Task: estimate the DFT (r2SCAN) result for a Cs-on-Ba substitution (CsBa) in rhombohedral NaBa3RuO6 [R-3c] (site fraction 1/12) (remark: not the ground state).
Answer: total spin magnetic moment of the cell 11 μB and largest local spin magnetic moment μ_spin 1.655 μB

Q: What does MACE-MPA-0 (machine-learned potential) give for a (001)-oriented surface of B19 VPt (film thickness 4.7 Å)?
A: The surface formation energy is 1.64 J m-2.

Q: What does DFT (LDA) give for monoclinic CsRb3Ag2PAs [Pm] (remark: doubtful: it includes the strain energy of another functional's geometry)?
A: The enthalpy of mixing ΔH_mix from the Amm2 end members Cs4Ag2PAs and Rb4Ag2PAs is 5.138 meV per atom.

Task: estimate the DFT-PBEsol result for a Sr-on-La substitution (SrLa) in rhombohedral lanthanum chromite (site fraction 1/8).
Answer: ΔE_sub 1.51 eV